According to r2SCAN+rVV10, the etch step *In + *PH + HF(g) + NH3(g) → *In-F + *PH-H + NH3(g) (HF splitting its H-F bond over In and PH, with NH3 as the proton's relay) on InP(100)-(2×2), ending in P dimers with one H each (cell area 1.39 nm²) has a new In–F bond length in the product of 2.16 angstrom and a new P–H bond length in the product of 1.42 angstrom.
According to r2SCAN+rVV10, the etch step *InF4 + *O + HF(g) + HF(g) → *InF4-F + *O-H + HF(g) (HF splitting its H-F bond over InF4 and O, with a second HF as the proton's relay) on fluorinated bixbyite In2O3(111), with 10.1 F per nm² (1.78 nm² cell) (remark: the surface has many forms, and lower ones may exist) has a new In–F bond length in the product of 1.98 angstrom and a new O–H bond length in the product of 0.97 angstrom.